First-principles data

Compound; Symmetry; Theory; Remark; Energy of mixing from Ca2GeO4 and Pb2GeO4 in the Fddd structure [meV/atom]
Ca1 Ge2 O8 Pb3; C2; HSE06; doubtful: the cell and its end members may not have kept one structure; -0.037